Fe4Ni (space group I4/m) by r²SCAN → highest magnetic moment on any atom 2.88 μB, saturation magnetization 2.40 T, Fermi-level spin polarization magnitude 56 %, energy gain of the FM state over the most stable alternative spin configuration 198 meV per magnetic atom; vs experimental value: Fe0.8Ni0.2 (alloy): saturation moment per atom = 2.22 μB
ErNi3Al9 (space group R32) by r²SCAN → average energy of a set of vacancies 1.94 eV
alumotantite (aluminium tantalate) by HSE06 → computed minimum direct band gap 5.05 eV
Hf₂WSi₂ (space group P4/mbm) by r²SCAN → bulk elastic modulus 191 GPa